First-principles data

| Compound | System | Method | Remark | Result |
|---|---|---|---|---|
| the reaction N2H4* + I* → NH2NH* + HI* on N/Ti-terminated TiN(100) | - | optB88-vdW//rev-vdW-DF2 | the same calculation in rev-vdW-DF2 missed its lab check; a lower minimum lies just before the saddle; the top lies below the separated reactants or products | E$_a$ relative to separately adsorbed reactants 1.58 eV |
| intermediate in the gas-phase formation of AlHF$_2$ and Al(CH$_3$)$_2$F from AlF$_3$ and AlH(CH$_3$)$_2$ via ligand exchange | singlet, with both the old and the new bonds | PW6B95-D3(BJ)//ωB97X-D3(BJ) | not checked against measurements | enthalpy minus the summed enthalpies of the isolated reactants, all at 298 K -178.8 kJ/mol |